Crystal	Symmetry	System	experiment	Method	Remark	Result
CrB2	R-3m	-	CrB2 (P6/mmm): band gap 0 eV (a metal, no gap)	r2SCAN+SOC	-	calculated energy band gap 0.00 eV
La₂YSn intermetallic	P4/mmm, tetragonal	-	-	DFT-LDA	doubtful: it includes the strain energy of another functional's geometry	formation energy from the elements -0.48 eV/atom
MgCdZn₂Te₄ (magnesium cadmium zinc telluride)	P3m1, trigonal	Bi-on-Te substitution (next to 4 Zn), 1 in 16	-	DFT-LDA	doubtful	calculated largest spacing between adjacent energy levels near the Fermi level 0.628 eV
Ag₉Cu intermetallic	Pmmm, orthorhombic	neutral missing Ag atom (site 5 of 5), 40-atom cell, Cu-rich	-	MACE-MPA-0 (machine-learned potential)	-	defect formation enthalpy ΔH_f 0.79 eV